Computed values

ReIrSi$_{4}$ [Cmce] / a learned potential, quasi-harmonic to first order, on a structure that the potential relaxed and DFT didn't / α$_{c}$ (300 K, MLIP): 6.8 ppm/K
MgAl2Te4 [R-3m], temperature: 300 / Boltzmann equation in r2SCAN+rVV10 / κ$_{l}$,avg (300 K, phonon BTE, r2SCAN): 6.46 W m⁻¹ K⁻¹ / lattice thermal conductivity along the least conductive direction at 300 K (dispersion-corrected r2SCAN): 1.35 W m⁻¹ K⁻¹ / r2SCAN+rVV10 anisotropy ratio (max/min) of the lattice thermal conductivity at 300 K: 6.7 / mode-averaged phonon linewidth normalized by frequency at 300 K in r2SCAN with van der Waals corrections: 1.3 % / proportion of κ$_{L}$ due to wave-like phonon tunnelling at 300 K (Boltzmann equation, r2SCAN): 1.00 %
Li$_{4}$RhH$_{4}$ [I4/m] / r²SCAN / ρ$_{calc}$: 2.81 g/cc / cohesive energy: 2.80 eV/atom / DOS at E$_{F}$: 0.125 per eV per atom; vs lab value: density 2.707 g/cm³ (tetragonal, single crystal, single-crystal X-ray diffraction)
Bi$_{2}$GaAsTe$_{6}$ [R3] / r2SCAN+rVV10 / cell volume per atom: 33.8 Å³/atom
LiSi$_{7}$B$_{6}$ [Cmce], compare: mixture / PBEsol / V$_{0}$ (PBEsol): 13.65 Å³/atom / PBEsol formation energy: -0.069 eV/atom
Ba$_{6}$Mn$_{5}$O$_{15}$ [R32], temperature: 300 / r2SCAN+U / 4-phonon to total scattering rate ratio τ$_{4ph}$⁻¹/τ$_{tot}$⁻¹ for heat-carrying modes (phonon BTE, r2SCAN+U, 300 K): 6.0 % / phonon mean free path at 50% cumulative lattice thermal conductivity at 300 K (BTE, r2SCAN+U): 26.0 nm
KCaCdAlS$_{4}$ [Pc] / r²SCAN / hydrostatic piezoelectric coefficient d$_{h}$: 57.3 pC/N / highest piezoelectric charge constant in shear: 71.5 pC/N / highest piezoelectric coupling k² for thickness-shear vibration: 36.9 %
LiMoO$_{2}$ [P$\bar{1}$], temperature: 900, bands: hse06, carriers: electrons, doping: 19 / strained cells' stresses (r2SCAN) / longitudinal elastic constant supplied to AMSET: 299 GPa
DyBiSbAsSe$_{6}$ [P2$_{1}$/m] / r2SCAN+rVV10 / cell volume per atom: 26.5 Å³/atom
Lu4HfTi3O14 [Cc] / r2SCAN+U / ρ$_{calc}$: 7.93 g/cc
Hf3SnN [Cmcm] / r²SCAN / cell volume per atom: 17.6 Å³/atom
NbVTe$_{2}$Cl$_{6}$O$_{2}$F$_{8}$ [Cm] / r2SCAN+rVV10 / magnetic moment: 0.00 Bohr magnetons per atom